First-principles data

dissociation of adsorbed HCOOH into adsorbed CHOH and O on Ru(10-15) with 1.8 preadsorbed Cp ligands per nm², 1.69 nm² of surface per periodic cell
functional: harmonic transition-state theory on optB88-vdW//rev-vdW-DF2
remark: the same calculation in rev-vdW-DF2 missed its lab check on clean surfaces' barriers; any barrier to entering the layer is left out
log10 γ (reaction probability per gas-phase collision with the surface, no blocking by the layer, 300 °C): -0.6

the reaction CH3OH* → CH3O* + H* on Mo(110) precovered with 1.8 CH2CHCHCH2 per nm², 1.12 nm² cell
functional: harmonic transition-state theory on RPBE//rev-vdW-DF2
remark: the layer has a lower arrangement that the search missed; any barrier to entering the layer is left out
log10 γ (reaction probability per gas-phase collision with the surface, no blocking by the layer, 300 °C): -4.5

transfer of one hydrogen atom from H2O2* to the surface, leaving OOH*, on Rh(111) initially covered with 1.9 EtCp groups/nm², 1.57 nm² of surface per periodic cell
functional: harmonic transition-state theory on r2SCAN+rVV10//rev-vdW-DF2
remark: the same calculation in rev-vdW-DF2 missed its lab check on clean surfaces' barriers; any barrier to entering the layer is left out; the slab's lower magnetic state isn't used; may be too fast, as any rise to the separated fragments isn't counted; a reactant or product has no intact minimum
log10 γ (reaction probability per gas-phase collision with the surface, no blocking by the layer, 300 °C): -0.2